{"formula": "Zn2Cd2Mg2SeS5", "sg": "P1", "xc": "PBEsol", "cell volume per atom [A^3/atom]": 22.6}
{"formula": "YSbO4", "sg": "P21/c", "xc": "r2SCAN+D3(BJ)", "remark": "without LO-TO splitting", "highest phonon wavenumber at q = 0 (without LO–TO splitting) [cm-1]": 765}
{"formula": "Hf2WIn", "sg": "P4/mmm", "xc": "PBEsol", "orientationally averaged ρλ figure of merit [10⁻¹⁶ Ω m²]": 14.93, "product of resistivity and electron mean free path in the ab plane [10⁻¹⁶ Ω m²]": 13.72, "(ρλ)_c [10⁻¹⁶ Ω m²]": 18.15, "Hill-averaged Poisson ratio": 0.298, "polycrystalline P-wave velocity [km/s]": 4.037, "transverse wave speed cT in a polycrystalline solid [km/s]": 2.167}
{"formula": "Nb2Ti2C3", "sg": "I4/mmm", "case": "constrained to the Ti2W2C3 lattice", "xc": "r2SCAN", "⟨dNN⟩ [Å]": 2.111, "average nearest-neighbor distance at the 5-coordinate Nb site [Å]": 2.134}